{"compound": "rhombohedral Al3 Cr1 O6", "space_group": "R3", "system": "double counting: following, kelvin: 600", "method": "PBEsol+DMFT at 600 K", "average long-lived magnetic moment of the Cr atoms from DMFT [Bohr magnetons]": 2.9}